Computed values

* ordered CsMg0.5Cd0.5Br3 in Fm-3m: DFT-HSE06 computed band gap Eg 2.86 eV
* CuCsTe in Cmcm: HSEsol computed band gap Eg 2.58 eV
* Ba2KTe3 in C2/m: DFT-HSE06 computed band gap Eg 1.73 eV
* Si2I3Br2 in P-1: DFT-HSE06 computed band gap Eg 3.20 eV
* Li5AlS4 in P21/m: r2SCANh computed band gap Eg 4.81 eV
* Al2LuLaO6 in R3: DFT-r2SCAN computed band gap Eg 5.56 eV
* walstromite (Ca2BaSi3O9): DFT-r2SCAN computed band gap Eg 5.50 eV
* WBa2RaO6 in I4/m: DFT-HSE06 computed band gap Eg 4.05 eV